Computed values

α-cristobalite SiO2(101) with 4.9 single silanols per nm², C atom (in a molecule with no bond to the surface; bonded to 3 H and N; one of 4 alike) of intact adsorbed Hf(NEtMe)4, coverage 0.61 per nm² | HSE06 ΔSCF on r²SCAN+rVV10 geometries (remark: not checked against measurements; at best metastable, as a reacted form is lower) | carbon 1s core-level shift (CLS) from the C site with 3 H and one N as nearest neighbours in an isolated Hf(NEtMe)4 molecule 0.05 eV
hexagonal WC in P6̄m2, hexagonal, O bound to the C vacancy, O coordination: 6 W + 8 C, incl. E_f of the C vacancy, μ_O from O₂(g), μ_C from elemental C | r²SCAN+rVV10 on rescaled r²SCAN geometries (remark: not checked against measurements) | solution energy E_sol excluding zero-point energy -2.23 eV | energy of solution corrected for zero-point vibrations using r2SCAN frequencies -2.20 eV
Cr–Te pair (neutral atoms, isolated), lowest-lying state found, classical elastic scattering, repulsive part of the interaction, vs. relative kinetic energy | scalar-relativistic MP2 (remark: not checked against measurements) | momentum transfer cross-section σ_mt at a collision energy of 100 eV 4.60 Å²
H-passivated Ge(100)-2×1 with each dimer atom bonded to one H, reaction Ge-H* + GeH4 → Ge-GeH3* + H2, surface cell area 1.28 nm², p = 10 Pa | transition-state theory on ωB97M-V//r²SCAN+rVV10 (remark: r2SCAN+rVV10 missed its lab check on sticking probabilities; other bonds change too) | Arrhenius activation energy for reaction from the adsorbed state (250 °C) 2.27 eV | lg(k/s⁻¹) for the reaction starting from the adsorbed state, 250 °C -9.8 | log10 of the rate constant of the reverse reaction in s⁻¹ at 250 °C -14.2 | log10 γ (γ = reaction probability per collision) at 250 °C -22.2
4H-SiC in P6₃mc, hexagonal, zirconium substituting for carbon (Zr_C), lattice site of multiplicity 2 and Wyckoff letter a, bonded to 4 Si, bond lengths averaging 1.89 Å | DFT-r2SCAN (remark: the spin is unsure) | number of unpaired spins in charge state +4 0.0 | number of unpaired spins in charge state +3 1 | number of unpaired spins in charge state +2 0.0 | number of unpaired spins in charge state +1 1 | number of unpaired spins in charge state 0 0.0 | number of unpaired spins in charge state -1 1
Al(CH3)3F adsorbed on Al-terminated Al3Ti(110) | RPBE//rev-vdW-DF2 (remark: the same calculation in rev-vdW-DF2 missed its lab check) | formation energy referenced to solid Al and gas-phase CH₄, HF and H₂ 0.44 eV
amorphous 4:2:3 indium-gallium-zinc oxide, O atom (bonded to 1 In, 1 Ga and 2 Zn at 1.84 to 2.21 Å), sample 1, generated by quenching, no defect introduced | r²SCAN with semicore states (remark: such values missed their lab check; a learned potential made the glass) | oxygen-17 quadrupolar coupling C_Q -2.01 MHz
monoclinic ZrO2 in P21/c, Ru on Zr's site, net spin 0 μB at charge -2 and 1 μB at charge -3 | DD-r²SCAN (remark: a lower electronic state was found; one charge is never the lowest (negative U); from an extrapolated curve; such values missed their lab check) | relaxation energy in charge state -3, from the equilibrium geometry of charge state -2 2.14 eV
dissociation of adsorbed CH₃OH into adsorbed CH₂OH and H on F-precovered Mo(110) (10.7 F atoms per nm²), surface cell area 1.12 nm² | optB88-vdW//rev-vdW-DF2 (remark: the same calculation in rev-vdW-DF2 missed its lab check on clean surfaces' barriers; the layer rearranges into a lower form than its reference; the layer has a lower arrangement that the search missed; the barrier may be too high, as the path starts above the reactants' lowest state; counts from the reactant's rearranged layer; the top may be too high, as its layer is in a higher form than the reactant's) | E_TS − E_IS, with the adsorbed reactant as initial state 1.26 eV
combined attack by HF(aq) and H₃O⁺(aq) on the SiON model cluster Si(OSiH₃)₂(NH₂)-NHSiH₃ with rupture of the Si–N bond, 1 M pre-complexed etchant, +3 explicit H2O, associative route | PBE0-D3(BJ)/SMD//B3LYP-D4 (remark: this method missed its lab check) | relative Gibbs energy of intermediate 3 (adduct, 25 °C, separated reactants = 0) -62.9 kJ/mol | G(TS4) − G(separated reactants) for Si-N cleavage at 25 °C -31.4 kJ/mol | Gibbs energy ΔG of the post-reactive complex relative to the reactants at infinite separation (25 °C) -93.0 kJ/mol
surface-bound NO on the Ni-terminated (100) plane of delta-phase Ni₂Si (unit-cell axes b < a < c), surface cell area 1.05 nm² | rev-vdW-DF2 (remark: not checked against measurements; the surface itself rearranges; at best metastable in rev-vdW-DF2) | mean adsorption energy per adsorbate at 15.3 per nm² (negative values mean binding) -1.28 eV
polar Pca2₁ ZrO₂ containing Ca on 3.12% of cation sites together with compensating O-site vacancies on 1.56% of O sites, (001)-oriented film at -3% biaxial strain, single Zr₃₁CaO₆₃ special quasirandom structure | DFT-r2SCAN (remark: not checked against measurements) | computed band-gap energy (counting any defect levels) 4.00 eV